First-principles data

[WC] vanadium disulfide (VS2), 2D form (remark: doubtful): net moment = 0.00 μB/atom
[DFT-PBEsol] orthorhombic NbSn2 (space group Fddd), +2.4% [001] uniaxial strain: longest distance from Nb to its first shell of neighbours = 2.971 Å, mean transverse strain = -0.561 %
[GLLB-SC] Sr2MgWO6 (space group I4/m) (remark: doubtful): mean electron mass = 1.73 m_e
[rSCAN] tetragonal ScAlN2 (space group P4/mmm), +2% [100] uniaxial strain (remark: without LO-TO splitting): top optical phonon = 664 cm-1
[PBE+U] cubic Gd4ScRu24 (space group I-43m): lattice constant a = 9.721 Å
[DFT-PBEsol] orthorhombic GaInAlN3 (space group Imm2) (remark: doubtful): mean electron mass = 0.27 m_e
[HSE06@PBE] tetragonal AlInGa6As8 (space group I-42m), -0.5% [100] uniaxial strain: calculated smallest direct gap = 1.461 eV
[DFT-PBE] rhombohedral RuCo3Si4 (space group R3), under biaxial strain of +0.75% in the (0001) plane: volume = 11.7 Å³/atom